Calculated properties

titanium cobalt boride TiCoB₄ (Pbam, No. 55) / r²SCAN / density: 5.17 g/cm³ / cohesive energy E_c: 6.23 eV per atom / density of states at the Fermi level: 0.356 per eV per atom
Pd₇Pt₆Cu₁₉ intermetallic (Fm3̄m, No. 225) / r²SCAN / modulus of elasticity in shear: 47 GPa / E: 130 GPa
copper platinum sulfide CuPtS₂ (P2₁, No. 4) / r²SCAN+rVV10 / ΔH_f: -0.3 eV per atom
Ba₂MgC₆O₆N₆ (R3̄, No. 148) / HSE / calculated E_gap: 5.7 eV